Computed values

formula & case & theory & remark & infrared intensity (per cell, field normal to the surface) [km/mol] \\
\hline
α-cristobalite SiO2(101) with 4.9 single silanols per nm² & band of the symmetric C-H stretch of CH3 bonded to C (one mode per cell) at the reacting site after the step O-H* + SiMe3(OEt) → O-SiMe2(OEt)* + CH4, 1.6 nm² cell & PBEsol & not checked against measurements; the product may have lower forms & 0.3 \\